Simulation summary

| compound | case | theory | remark | shortest Au-Au distance within the cluster [Å] | shortest distance to a surface N atom [Å] | net Bader charge on the cluster [e] | net Hirshfeld spin moment on the cluster [μB] | adhesion energy against the free cluster frozen in this shape (positive if bound) [eV] |
|---|---|---|---|---|---|---|---|---|
| Au_3 supported on β-Si3N4 (10-10) with 4.5 NH2 per nm² and 4.5 NH per nm² | lowest-energy 2D structure, lying flat | r2SCAN+rVV10 | may include a change of the surface itself | 2.60 | 2.21 | -0.33 | 0.8 | 3.59 |